First-principles data

r²SCAN ΔSCF predicts that the (O_N + O_N) complex in boron nitride (BN) (F-43m) (charge 0, atom: B with 1 O at 1.49 Å, 2 N at 1.58 Å and 1 B at 1.72 Å, 1.5 Å from the defect) (remark: such values missed their lab check, which had only other elements) has a B 1s core-electron binding energy shift (ΔCEBE) relative to the pristine lattice of -1.28 eV, an initial-state term of ΔEB(B 1s) (defective minus perfect crystal) of -1.02 eV and a final-state contribution to the B 1s core-level shift relative to the perfect crystal of -0.26 eV.
PBEsol ΔSCF on r²SCAN geometries predicts that B on Si's site next to C on N's site in β-Si3N4 (P63/m) (charge 0, on the N site with 3 Si at 1.73 Å, atom: B with 3 N at 1.58 to 1.63 Å and 1 C at 1.75 Å, part of the defect) (remark: such values missed their lab check, which had only other elements) has a B 1s XPS chemical shift vs. B on the Si site (q = -1) of -0.02 eV.
r²SCAN ΔSCF gives the (B_Si + Cu_i) complex in diamond cubic silicon (charge 0, atom: B with 4 Si at 2.06 to 2.16 Å and 1 Cu at 2.10 Å, part of the defect) (remark: such values missed their lab check, which had only other elements; one k-point can split like atoms by about 0.3 eV) a B 1s XPS chemical shift vs. B on the Si site (q = -1) of 0.85 eV, an initial-state B 1s binding-energy shift with respect to the B_Si defect with charge -1 of 0.90 eV and a final-state component of the B 1s CLS (vs. B_Si with q = -1) of -0.05 eV.
HSE06 ΔSCF on r²SCAN+rVV10 geometries predicts that a B atom (in BF2; bonded to 2 F, and to O of the surface) of reacted BF3 (split into BF2 (on O) and F (on Si)) on dehydrated amorphous SiO2 with strained, exposed Si sites and 1.4 free OH/nm² (coverage 0.69 per nm²) (remark: not checked against measurements; one small patch, and a learned potential made the glass; the surface is metastable, as it has a lower form; other products may be lower) has a B 1s binding energy shift relative to B bonded to 3 F in gas-phase BF3 of -1.95 eV.
PBEsol ΔSCF on r²SCAN geometries predicts that the (B_Si + N_C) complex in 4H-silicon carbide (P6_3mc) (4H polytype, charge 0, on the Si site with 4 C at 1.89 to 1.90 Å and the C site with 4 Si at 1.88 to 1.90 Å, atom: B with 3 C at 1.66 Å, part of the defect) (remark: such values missed their lab check, which had only other elements) has a B 1s XPS chemical shift vs. B on the Si site (q = -1) of 1.01 eV.